Simulation summary

With rev-vdW-DF2, we obtain for the band of the bend of OH bonded to Si (mixed with the Si-O stretch of OH bonded to Si; motion of the slab's own bonds; the 3rd highest in wavenumber of 3 such; one mode per cell) at the reacting site before the step Mg-O-H* + HfCl4 → Mg-O-HfCl3* + HCl (earlier: MgCp2 binds at O-H and loses Cp as CpH, then H2O replaces the grafted group's Cp with OH, releasing CpH) on α-cristobalite SiO2(101) slab bearing 4.9 single silanols (≡Si-OH) per square nanometer of surface (cell covering 1.6 square nanometres) (remark: such values missed their lab check in r2SCAN+rVV10; other bonds also changed, which the equation doesn't show) a harmonic wavenumber of 938 cm-1.